First-principles data

r2SCAN+rVV10 predicts that AgIn$_{6}$Bi$_{2}$ (P2$_{1}$/c, #14) has a resistivity–mean free path product along the worst axis of 18.8 ×10⁻¹⁶ Ω m².

DFT (r2SCAN) gives MnRh$_{5}$Al$_{4}$ (P4/mmm, #123) a resistivity–mean free path product along the worst axis of 30.8 ×10⁻¹⁶ Ω m² and a current spin polarisation P of 11 %.

DFT (r2SCAN) gives LaAu$_{5}$In (I$\bar{4}$m2, #119) a resistivity–mean free path product along the worst axis of 15.7 ×10⁻¹⁶ Ω m².

DFT (r2SCAN) gives Fe$_{3}$Zn$_{22}$ (C2/m, #12) a resistivity–mean free path product along the worst axis of 24.9 ×10⁻¹⁶ Ω m² and a current spin polarisation P of 73 %.

DFT (r2SCAN) gives Ti$_{3}$CoNi$_{2}$ (P4/mmm, #123) a resistivity–mean free path product along the worst axis of 14.6 ×10⁻¹⁶ Ω m² and a current spin polarisation P of -30 %.

DFT (r2SCAN) gives CaLa$_{2}$Ga$_{6}$ (P6/mmm, #191) a resistivity–mean free path product along the worst axis of 26.8 ×10⁻¹⁶ Ω m².

DFT (r2SCAN) predicts that Sc$_{2}$CoCuIn$_{4}$ (Amm2, #38) has a resistivity–mean free path product along the worst axis of 33.9 ×10⁻¹⁶ Ω m².

DFT (r2SCAN) gives V$_{2}$Rh$_{3}$ (Immm, #71) a resistivity–mean free path product along the worst axis of 19.5 ×10⁻¹⁶ Ω m².